First-principles data

[r2SCAN (Freysoldt)] ZrO2 containing an isolated germanium atom at chemical potential Δμ(O) = −2 eV: relaxation energy for the first trapped electron = 1.61 eV, optical depth of the first trapped electron = 2.37 eV, effective Hubbard U of the defect = -0.424 eV, binding energy (BE) = 0.000 eV
[r2SCAN (Freysoldt)] F (CN = 3) neighboring Sc in the HfO2 lattice with Δμ(O) set to −2.8 eV: relaxation energy for the first trapped electron = 0.000 eV, optical depth of the first trapped electron = 0.000 eV, binding energy (BE) = 0.537 eV